DFT results

Crystal; Symmetry; Theory; Remark; Formation enthalpy [eV per atom]
Zn2LaInSi; I4mm; HSE; doubtful: it includes the strain energy of another functional's geometry; -0.42